Computed values

Task: estimate the HSE06 result for Ge₈Ru₂AsP₇ (space group P1) (dopants close together).
Answer: computed widest gap near the Fermi level 1.891 eV and computed gap between filled and empty levels 1.891 eV